{"compound": "CoSi₂ thermal ALD with alternating CoCl₂ and SiH₂Cl₂ pulses, CoCl₂ first, on CoSi₂(110) with mixed Co–Si termination", "system": "doses: 10 Pa for 2 s then 100 Pa for 10 s, with 5 s purges", "method": "a mean-field microkinetic model on optB88-vdW//rev-vdW-DF2 (worse than guessing on published processes)", "remark": "this model missed its lab check; growth may be false or begin too cold, as the functionals may put it too far downhill; growth from the precursor alone may be false; some by-products' volatility is assumed; saturation is unsure, as dense layers rebuild the surface; unlimited, CVD-like growth from an endless supply of gas; the amount may depend on the film's assumed reach", "net Co growth per cycle (300 °C) [atoms/nm²]": 35, "net Si growth per cycle (300 °C) [atoms/nm²]": 70, "net Co growth per cycle (400 °C) [atoms/nm²]": 46, "net Si growth per cycle (400 °C) [atoms/nm²]": 93}